LAK run on Ba2BiIrO6 (space group Fm-3m) (remark: doubtful: it includes the strain energy of another functional's geometry) finished: formation energy = -1.96 eV/atom
PBE+U run on LiDyCrO4 (space group #59) (remark: 4f levels left out) finished: calculated gap between filled and empty bands at the mesh's k-points, which can be wider than the band gap (0 if under 0.1 eV) = 0.68 eV
GGA-PBEsol run on Sc2InBN4 (space group #123) (remark: without LO-TO splitting) finished: highest zone-center phonon = 1081 cm-1
HSE run on aluminum antimonide, +1% uniaxial strain along [111] (remark: doubtful: the k-points may have missed a band edge, or a crossing of bands) finished: calculated band gap = 1.72 eV [experimental value: unstrained AlSb (sphalerite, F-43m): band gap = 1.6 eV (298 K)]